DFT results

We ran HSE06 on I at the As position in Ga₇AlAs₈ in F4̄3m (ordered alloy, 16e site, first shell of 1 Al and 3 Ga atoms, mean neighbour distance 2.45 Å) and found that its nearest-neighbor I-Al distance (charge state +2) is 2.76 Å, its off-centre displacement of the I atom at charge +2 is 0.03 Å, its nearest-neighbor I-Al distance (charge state 0) is 2.72 Å and its off-centre displacement of the I atom at charge 0 is 0.21 Å.